(-111)-oriented monoclinic ZrO2 after surface hydroxylation (4.5 × 10¹⁴ OH/cm² in bridging sites), O atom (bonded to C and Si, and to Zr of the surface) of intact adsorbed SiMe3(OMe), θ = 0.75 nm⁻² by r²SCAN on r²SCAN+rVV10 geometries (remark: a bond of the surface opens) => ground-state Bader charge of O -1.38 e, Q_Bader of O (final state, incl. core-hole charge) -0.80 e, increase in the adsorbate's Bader electron population with the core hole (an overestimate of the charge transfer) 0.13
In-Ga-Zn oxide (amorphous, 5:1:6 metal atomic ratio), O atom (of a hydroxyl; neighbours In at 2.24 Å (which has 6 O), In at 2.25 Å (5 O), Zn at 2.27 Å (5 O); H at 0.970 Å; 0.97 Å from the defect) at interstitial H (charge +1; as a hydroxyl; nearest metals In at 2.6 Å, In at 2.6 Å, Zn at 2.7 Å, Zn at 2.7 Å and In at 3.0 Å), broadening of 1 eV, energy axis shifted so the ZnO peak matches experiment by r²SCAN with a full core hole (remark: not checked against measurements; a learned potential made the glass) => O K-edge absorption cross section at the 1st of 3 peaks 1.46 Mb, maximum cross-section σ_max of O K-edge absorption peak 2 of 3 1.03 Mb, O K-edge absorption cross section at the 3rd of 3 peaks 0.56 Mb
amorphous indium-zinc oxide (5:1 In:Zn), O atom (bonded to 4 In; 3.92 Å from the defect) at an O vacancy holding two H (charge +2; as one H on metal and a hydroxyl; the missing O was bonded to 3 In; nearest metals In at 2.0 Å, In at 2.3 Å, In at 2.7 Å, Zn at 2.8 Å and In at 3.5 Å) by LAK on r²SCAN geometries (remark: such values missed their lab check; a learned potential made the glass) => ¹⁷O quadrupole coupling constant (C_Q) 1.34 MHz
SiO2 (amorphous, F coverage 4.1 nm⁻²), etch step (*O)2SiF2 + HF(g) → (*O)SiF3 + *OH (HF breaking the Si-O back bond; once the site has reacted with 1 HF), cleavage of the 1.60 Å bond of the Si initially coordinated by F at 1.56 and 1.57 Å and O at 1.60 and 1.60 Å, cell area 1.45 nm² by RPBE//r²SCAN+rVV10 (remark: r2SCAN+rVV10 missed its lab check on barriers; one patch of a glass that a learned potential made; one site of one small amorphous model; the surface is metastable, as it has a lower form) => energy barrier from the adsorbed reactants to the transition state 1.26 eV, ETS (relative to separated reactants) 1.41 eV, energy barrier for the reverse reaction 1.38 eV, ΔE‡_overall (maximum of Ej − Ei with state j after state i) 1.41 eV
In-Ga-Zn oxide (amorphous, 1:3:6 metal atomic ratio), O atom (bonded to 2 Ga and 1 Zn at 1.81 to 1.98 Å), undefected host, quenched structure no. 8 by LAK on r²SCAN geometries (remark: such values missed their lab check; a learned potential made the glass) => ¹⁷O quadrupole coupling constant (C_Q) 4.54 MHz
aluminum [#225], Zn solute substituting for Al at the 60° dislocation with Burgers vector 1/2⟨110⟩, b = 1/2⟨110⟩, ξ ∥ ⟨110⟩, (111) glide plane, defect repeated periodically every 8.5 Å along the line by PBEsol (remark: the same calculation in r2SCAN missed its lab check) => dislocation binding energy Eb (Eb > 0 means attraction) 0.08 eV
reaction Ti(N(CH3)2)3(Cp)* → Ti(CH3NCH2)(N(CH3)2)2(Cp)* + H* on Si-terminated C54-TiSi2(111) precovered with 17.6 Ti per nm², simulation cell of 1.82 nm² in the surface plane by harmonic transition-state theory on optB88-vdW//rev-vdW-DF2 (remark: the same calculation in rev-vdW-DF2 missed its lab check on clean surfaces' barriers; the program warned about an electronic state; an adsorbed state may be short-lived; may be too fast, as any rise to the separated fragments isn't counted) => log10 of the rate constant of the forward reaction in s⁻¹ at 200 °C 9.9, log10 of the rate constant of the forward reaction in s⁻¹ at 300 °C 10.3, log10 of the rate constant of the forward reaction in s⁻¹ at 400 °C 10.7
low-density a-InGaZnO4 (ρ = 5.24 g/cm³), Zn atom (bonded to 4 O; 2.77 Å from the defect) at an O vacancy (charge +2; the missing O was bonded to 1 In and 2 Ga; nearest metals Ga at 2.0 Å, In at 2.6 Å, Zn at 2.8 Å, Ga at 2.8 Å and Ga at 3.2 Å) by LAK on r²SCAN geometries (remark: such values missed their lab check; a learned potential made the glass; includes a lasting rearrangement of the glass) => ⁶⁷Zn quadrupolar coupling constant C_Q -35.6 MHz
β-silicon carbide, Mg_Si, spin state with total moment 1 μB for defect charge -1 and 0 μB for defect charge -2 by r²SCAN (remark: such barriers missed their lab check, and real ones can be far lower) => classical barrier for electron capture at charge state -1 (configuration-coordinate diagram) 0.09 eV
reaction Ir(C2H4)2(Cp)* → Ir(C2H4)2* + (Cp)* on Ir(111) precovered with 7.4 O per nm², simulation cell of 1.61 nm² in the surface plane by RPBE//rev-vdW-DF2 (remark: the barrier may be far too high, as the path may not begin at the reactant's lowest pose; the clean surface's value is doubtful; DFT didn't follow the whole path) => ΔETS relative to the clean surface (gas-phase reference for both) 0.77 eV
the reaction CH3NH* → CH3* + NH* on Al-terminated Ni2Al3(10-11) by harmonic transition-state theory on RPBE//rev-vdW-DF2 => log10 of the rate constant of the forward reaction in s⁻¹ at 200 °C -9.7, log10 of the rate constant of the forward reaction in s⁻¹ at 300 °C -5.6, log10 of the rate constant of the forward reaction in s⁻¹ at 400 °C -2.6, base-10 logarithm of the per-site reverse rate constant in s⁻¹ at 300 °C and unit coverages -13.1
Rh(CH2CHCH2)2(CH2CHCH)* → Rh(CH2CHCH2)2* + CH2CHCH* on Rh(100) by harmonic transition-state theory on r²SCAN+rVV10//rev-vdW-DF2 (remark: the same calculation in rev-vdW-DF2 missed its lab check on barriers; a bond is so stretched that an adsorbate may be little more than its pieces; the path may not begin at the reactant's pose) => log10 of the rate constant of the forward reaction in s⁻¹ at 200 °C 11.3, log10 of the rate constant of the forward reaction in s⁻¹ at 300 °C 11.6, log10 of the rate constant of the forward reaction in s⁻¹ at 400 °C 11.9
product complex (PC) for ZrF4 + HBr → ZrBrF3 + HF (protolysis, gas phase), spin multiplicity 1 by PW6B95-D3(BJ)//ωB97X-D3(BJ) (remark: not checked against measurements) => enthalpy relative to the separated reactants at 298 K -10.6 kJ mol⁻¹
titanium monosilicide [#62], Ar bound to the Ti vacancy by RPBE on rescaled r²SCAN geometries (remark: not checked against measurements; the small cell strains the interstitial, raising its energy) => log₁₀ cv for 50% Ar trapping at 100 °C (cv in vacancies per host atom) -58.3, log₁₀ cv for 50% Ar trapping at 400 °C (cv in vacancies per host atom) -32.6, log₁₀ cv for 50% Ar trapping at 800 °C (cv in vacancies per host atom) -20.7
amorphous gallium-zinc oxide (1:5 Ga:Zn), Zn atom (neighbours O at 1.94, 1.95 and 1.98 Å; H at 1.64 Å; nearest metal Zn at 2.59 Å; 1.64 Å from the defect) at interstitial H (charge -1; as H on metal; nearest metals Zn at 1.6 Å, Zn at 1.7 Å, Zn at 2.4 Å, Zn at 2.4 Å and Zn at 3.0 Å) by r²SCAN (remark: such values missed their lab check; a learned potential made the glass; usually not the lowest form at this charge) => ⁶⁷Zn quadrupolar coupling constant C_Q 14.5 MHz, asymmetry parameter of the nuclear quadrupole interaction 0.21
a single In adatom on bare anatase TiO2(101) by HSE06//r²SCAN+rVV10 (remark: the same calculation in r2SCAN+rVV10 missed its lab check on barriers; the program warned about an electronic state) => hopping barrier along the easiest diffusion direction 0.388 eV, second-lowest directional hopping barrier for surface diffusion 0.851 eV